DFT results

When a VNbTi(110) slab in P4/nmm, #129 (8.9 Å film) is calculated with r2SCAN+rVV10, the electron work function is 4.69 eV.
When a (11-20) film of Cu₂AuLa (about 9 Å thick (on the ordered crystal's own axes), with Ag for the outermost Au) is calculated with PBEsol, the electron work function is 3.73 eV.